Computed values

| Formula | Space group | System | Method | Remark | Result |
|---|---|---|---|---|---|
| c-In2O3 | - | O-site C, charge +2, C1 symmetry, local vibrational mode: the 3rd highest of 3 | DFT (r2SCAN) | its lab check passed, but had no case like this | harmonic vibrational frequency 841 1/cm; ω_harm (¹²C → ¹³C at the defect's C) 835 1/cm |
| one Sb atom on free-standing pristine monolayer 1T-PtSe2 | - | where it lands | r2SCAN+rVV10 | - | Bader effective charge of Sb, positive for electron loss 0.67 e; Hirshfeld atomic spin moment, Sb 0.43 μB; total magnetic moment 1 μB; shortest Sb-Se distance 2.54 Å; shortest Sb-Pt distance 2.61 Å |
| the reaction CHCCHC* → 2 CHC* on Ru(0001) | - | - | RPBE//rev-vdW-DF2 | not checked against measurements | ΔE_rxn (species adsorbed separately) 0.03 eV |
| gaseous HfCl(OH)2 | - | name: chlorodihydroxohafnium | ωB97M-V//ωB97X-D3(BJ) | - | Hf 6s contribution to the orbital occupied by the extra electron at the optimized anion geometry 46 %; Hf 5d contribution to the orbital occupied by the extra electron at the optimized anion geometry 40 %; portion of the geometry-optimised anion's extra-electron orbital falling outside the shells occupied in the free atoms 8 %; root-mean-square radius of the excess electron's orbital at the optimized anion geometry 2.2 Å |
| amorphous-phase InGaZnO4 | - | O atom (neighbours Ga at 1.88 Å (which has 4 O), Zn at 1.97 Å (4 O), In at 2.06 Å (4 O); 2.78 Å from the defect) at an O vacancy (charge +2; the missing O was bonded to 3 In and 1 Ga; nearest metals Ga at 2.1 Å, In at 2.3 Å, In at 2.4 Å, In at 2.5 Å and Zn at 3.1 Å), broadening = 1 eV, energy calibrated to expt. ZnO peak | r2SCAN with a full core hole | such values missed their lab check; a learned potential made the glass; includes a lasting rearrangement of the glass | O K-edge XANES onset energy at σ = 0.25 Mb 531.83 eV; normalized first moment of the O K-edge XAS spectrum over 528–548 eV 538.59 eV; O K-edge XAS peak position (1st of 2 peaks) 535.2 eV; O K-edge NEXAFS peak energy (2nd peak out of 2) 537.7 eV |
| amorphous Ga2O3 | - | O atom (bonded to 3 Ga; 3.69 Å from the defect) at interstitial H (charge +1; as a hydroxyl; nearest metals Ga at 2.3 Å, Ga at 2.3 Å, Ga at 2.8 Å, Ga at 2.8 Å and Ga at 3.2 Å) | DFT (r2SCAN) | such values missed their lab check; a learned potential made the glass | oxygen-17 quadrupolar coupling C_Q 4.78 MHz; EFG tensor asymmetry 0.42 |
| beta-Si3N4 (0001) surface, 6.0 NH2/nm² + 6.0 NH/nm² | - | reaction N-SiH2Cl* + N2H4 → N-SiH2(NHNH2)* + HCl (co-reactant's ligand exchange; following N-H* + SiH2Cl2 → N-SiH2Cl* + HCl; the grafted Si is bonded to one NH of the surface), 1.50 nm² slab cell | transition-state theory on ωB97M-V//r2SCAN+rVV10 with a CCSD(T) cluster correction | r2SCAN+rVV10 missed its lab check on barriers; the products lie above the transition state | log10 of the rate constant in s⁻¹ from the adsorbed state at 300 °C 5.7; log10 of the rate constant in s⁻¹ from the adsorbed state at 400 °C 6.5 |
| orthorhombic HfO2 | Pca21 | F–H defect pair (F_{O}–H_{i}), charge-state-specific ground-state geometry | DD-r2SCAN | the pair may not be bound; not checked against measurements | (+2/0) charge transition level above the VBM 4.21 eV; rate of change with pressure of E_T − E_V for the (+2/0) level 0 meV/GPa; pressure coefficient of the (+2/0) transition level relative to the conduction band, as depth below the CBM 11 meV/GPa |
| electron-attachment-induced fragmentation of vapor-phase HfCl4(CO) into HfCl3(CO)⁻ and neutral Cl | - | - | B2GP-PLYP-D3(BJ)//ωB97X-D3(BJ) | not checked against measurements | thermochemical onset at 0 K 2.60 eV |
| tetragonal Mo2N | I41/amd | freestanding 0.4-nm-thick (001)-oriented thin film, 6-layer slab | RPBE on rescaled r2SCAN geometries | this method missed its lab check on elements' work functions | work function Φ 3.41 eV |
| pair of neutral Mo and La atoms in vacuum | - | lowest electronic state found, relative to the separated-atom limit | scalar-relativistic ωB97M-V | not checked against measurements | two-body interaction energy at 1.4 Å separation 39.38 eV; two-body interaction energy at 1.5 Å separation 23.00 eV; two-body interaction energy at 1.6 Å separation 12.54 eV; two-body interaction energy at 1.8 Å separation 1.988 eV; two-body interaction energy at 2 Å separation -1.612 eV; two-body interaction energy at 2.2 Å separation -2.363 eV |
| 4H-SiC | P63mc | interstitial N next to interstitial N, 4H polytype, charge 0, on the C site with 4 Si at 1.89 Å, atom: N with 2 C at 1.46 to 1.53 Å and 1 Si at 1.65 Å, part of the defect | PBEsol ΔSCF on r2SCAN geometries | such values missed their lab check | N 1s core-level binding energy shift relative to substitutional N on the C site in charge state +1 -1.28 eV |
| gas-phase reaction Rh(MeCp)(CO)2 → Rh(CO)2 + MeCp | - | - | a collision-limit estimate on ωB97M(2)//PBE0-D3(BJ) | not checked against measurements; far from the other functionals | common logarithm of an upper bound on the high-pressure-limit rate constant in s⁻¹ at 200 °C -24.2; common logarithm of an upper bound on the high-pressure-limit rate constant in s⁻¹ at 300 °C -16.3; common logarithm of an upper bound on the high-pressure-limit rate constant in s⁻¹ at 400 °C -10.8 |
| tetragonal Lu2Pd2Pb | P4/mbm | r2SCAN lattice parameters and atomic positions | LAK + Boltzmann transport with a constant mean free path | not checked against measurements | [ρ(B) − ρ(0)]/ρ(0) (orbital, B ⊥ J, mean of three axes, Bλ = 100 T nm) 1.5 %; [ρ(B) − ρ(0)]/ρ(0) (orbital, B ⊥ J, mean of three axes, Bλ = 1000 T nm) 37 %; longitudinal orbital magnetoresistance Δρ/ρ at Bℓ = 100 T nm, averaged over three axes 0.64 %; longitudinal orbital magnetoresistance Δρ/ρ at Bℓ = 1000 T nm, averaged over three axes 9.3 % |
| HfF4(100) | - | reaction Hf* + NH3(g) → Hf(NH3)* at a top Hf atom (originally bonded to 6 F), 1.52 nm² cell | r2SCAN+rVV10 | not checked against measurements | reaction energy of the ligand's uptake -1.73 eV |
| Pca2_1 ZrO2:(Y,Ga) with 3.12% Y and 3.12% Ga on the cation sublattice and 1.56% charge-compensating V_O on the O sublattice | - | no applied stress, one quasirandom Zr30YGaO63 supercell, single-domain homogeneous reversal, Pbcm-mediated, O crossing from one side of the cation planes to the other | DFT-PBEsol | the same calculation in r2SCAN+rVV10 missed its lab check; real films switch at far lower fields | intrinsic coercive field from the maximum slope of the switching path, forward 14.0 MV/cm; backward intrinsic coercive field (maximum-slope estimate from the switching path) 13.5 MV/cm |
| Sm-doped polar orthorhombic ZrO2 (Pca2₁) with Sm on 6.25% of cation sites and charge-compensating vacancies on 1.56% of O sites | - | σ = 0, Zr30Sm2O63 SQS (one configuration), lowest path found for P reversal of 32 f.u., no constraint on the path | HSE06 on r2SCAN+rVV10 geometries | 4f levels left out | computed energy band gap (at the transition state) 5.1 eV |
| gas-phase ion-pair formation e⁻ + GeCl2(NMe2)2 → GeCl(NMe2)2⁺ + Cl⁻ + e⁻ | - | - | r2SCAN-D4//ωB97X-D3(BJ) | not checked against measurements | thermochemical onset at 0 K 6.91 eV |
| α-GeTe | - | Ge-site Ti | hybrid DFT (HSE06) | spin-orbit coupling matters here, and is left out; less sure for a partly filled d or f shell; this method missed its lab check | (+1/0) charge transition level above the VBM 0.20 eV; donor ionization energy (+1/0) 0.53 eV |
| amorphous In-Ga-Zn oxide (In:Ga:Zn = 1:4:1) | - | Ga atom (bonded to 6 O; 3.15 Å from the defect) at an O vacancy holding two H (charge 0; as two H on metals; the missing O was bonded to 1 In and 2 Ga; nearest metals Ga at 2.1 Å, Ga at 2.4 Å, In at 2.5 Å, Ga at 2.9 Å and Ga at 3.3 Å) | DFT (r2SCAN) | not checked against measurements; a learned potential made the glass; with the core hole its sign may differ | Ga 1s binding energy shift without final-state effects, relative to the Ga average in the defect-free film 0.06 eV; Ga 1s binding energy shift without final-state effects, relative to the same atom in the absence of the defect 0.28 eV |
| 180° DW on (110) in o-Hf0.5Zr0.5O2 (Pca21) | - | with the tetragonal pattern reversed and the polar layers in register, cations ordered in planes that alternate along b | r2SCAN+rVV10 | - | mean Hf bond length in the bulk-like region of a domain 2.144 Å; mean Zr bond length in the bulk-like region of a domain 2.160 Å; ⟨d(Hf)⟩ at the DW 2.144 Å; ⟨d(Zr)⟩ at the DW 2.161 Å; d_mean(Hf) at the domain-wall-motion transition state 2.140 Å; d_mean(Zr) at the domain-wall-motion transition state 2.163 Å |
| gas-phase reaction Al(CH3CH(CH3)O)(CH3)2 + Si(NH2)4 → Al(CH3)2(NH2) + Si(NH2)3(OCH(CH3)2) | - | second reactant: a molecular model of an amino group; surface modeled: silicon nitride | r2SCAN-D4//ωB97X-D3(BJ) | not checked against measurements; the pair has a much lower bound form, so the molecule may stay on the site instead | Δ_rH(298 K) -3.9 kJ mol⁻¹ |
| a-In–Ga–Zn–O with cation ratio In:Ga:Zn = 2:1:1 | - | In atom (bonded to 5 O at 2.07 to 2.48 Å), defect-free, melt-quenched sample 6 | DFT (r2SCAN) | such values missed their lab check, which had only other elements; a learned potential made the glass; the sign means little, as η is near 1 | ¹¹⁵In quadrupolar coupling constant C_Q 227 MHz; EFG tensor asymmetry 0.97 |
| elementary step CH2NH2* + * → CH2* + NH2* on W(110) | - | - | harmonic transition-state theory on optB88-vdW//rev-vdW-DF2 | the same calculation in rev-vdW-DF2 missed its lab check on barriers | log10(k_1/s⁻¹), forward step, T = 200 °C 6.2; log10(k_1/s⁻¹), forward step, T = 300 °C 7.5; log10(k_1/s⁻¹), forward step, T = 400 °C 8.4; log₁₀(k_−1/s⁻¹), reverse step, per site with θ = 1 for each reacting adsorbate, T = 300 °C -3.0 |